We ran r2SCAN + SOC on Li4RhH5 in I4/mmm (remark: The undoped crystal's own electrons and holes change the coefficient by 10 μV/K or more up to 10²¹ per cm³ at 300 K, up to 10²¹ at 600 K and up to 10²¹ at 900 K, and the second set's often at heavier doping and lower temperature too. Those values, of which some even have their sign reversed, hang on the overlap, and on giving electrons and holes the same relaxation time. r2SCAN can close a real gap) and found that its intrinsic carrier concentration at 300 K is 4.2e+21 per cm³, its intrinsic carrier concentration at 600 K is 4.2e+21 per cm³ and its intrinsic carrier concentration at 900 K is 4.3e+21 per cm³.